PBEsol+D3 gives CdZnGaAl₂ intermetallic (I4mm) a formation energy of 0.07 eV/atom. RPA@r2SCAN predicts that Sc3InN4 (P-43m) has a formation energy of -1.28 eV/atom. HSE06 predicts that Na2CaCl4 (C2/m) has a formation energy of -2.19 eV/atom. vdW-DF-cx gives WAlSe4 (Cmmm) a formation energy of -0.29 eV/atom.